Computed values

Calculations on AlNbRu2 (space group Fm-3m, cubic) with LDA yield a density of states within about 0.2 eV of the Fermi level of 0.081 states/eV per atom. With GGA-PBE, we obtain for the (1 1 0) B2 CoSi surface (7.9 Å thick) a density of states within about 0.2 eV of the Fermi level of 0.661 states/eV per atom, a spin polarisation near the Fermi level of 3.17 % and a largest spin moment on one atom of 0.367 μB. With GGA-PBEsol, we obtain for a (110)-oriented film of OZn (approximately 9 Å thick, with Fe on the outermost Zn sites) a density of states within about 0.2 eV of the Fermi level of 0.392 states/eV per atom, a spin polarisation near the Fermi level of -95.58 % and a largest spin moment on one atom of 3.482 μB. Calculations on a (110) film of FeN (about 9 Å thick) with revPBE yield a density of states within about 0.2 eV of the Fermi level of 0.664 states/eV per atom. Calculations on a (0001)-oriented film of Co (thickness t ≈ 8 Å) with GGA-PBE yield a density of states within about 0.2 eV of the Fermi level of 0.766 states/eV per atom, a spin polarisation near the Fermi level of -60.09 % and a largest spin moment on one atom of 1.751 μB. With r²SCAN, we obtain for the (1 1 0) Ru2TaTi surface (space group P4/mmm, tetragonal) (4.3 Å thick) (remark: doubtful) a density of states within about 0.2 eV of the Fermi level of 0.764 states/eV per atom. Calculations on the (1 0 0) Al2Cu surface (space group C2/m, monoclinic) (6.7 Å thick) with PBEsol+D3 yield a density of states within about 0.2 eV of the Fermi level of 0.506 states/eV per atom. With r²SCAN, we obtain for a (11-20)-oriented film of AuPd (approximately 7 Å thick, {110} in cubic notation, with platinum replacing the outermost palladium) (remark: doubtful) a density of states within about 0.2 eV of the Fermi level of 0.823 states/eV per atom. Calculations on the (0 0 1) epsilon-FeSi-type NiSi surface (4.5 Å thick) with GGA-PBEsol yield a density of states within about 0.2 eV of the Fermi level of 0.434 states/eV per atom. Calculations on the (0 1 0) Mo2W surface (space group Fmmm, orthorhombic) (6.7 Å thick) with GGA-PBEsol yield a density of states within about 0.2 eV of the Fermi level of 0.896 states/eV per atom. Calculations on AuCuTi2 (space group P4mm, tetragonal) with PW91 yield a density of states within about 0.2 eV of the Fermi level of 0.555 states/eV per atom and a mean Fermi velocity of 3.928 10⁵ m/s. Calculations on W3GeSi5 (space group Fmm2) with optB86b-vdW (remark: doubtful) yield a density of states within about 0.2 eV of the Fermi level of 0.095 states/eV per atom. Calculations on the (1 1 0) HgSnTi2 surface (space group Pmmm, orthorhombic) (9.7 Å thick) with GGA-PBEsol yield a density of states within about 0.2 eV of the Fermi level of 1.028 states/eV per atom. With r²SCAN, we obtain for C2GeSi3 (space group Imm2, orthorhombic) a density of states within about 0.2 eV of the Fermi level of 0.124 states/eV per atom. With GGA-PBEsol, we obtain for the (1 0 0) AsLiSiZr surface (space group P4/nmm, tetragonal) (5.4 Å thick) a density of states within about 0.2 eV of the Fermi level of 0.543 states/eV per atom. With GGA-PBE, we obtain for ReSiTi (space group P-62m, hexagonal) a density of states within about 0.2 eV of the Fermi level of 0.248 states/eV per atom.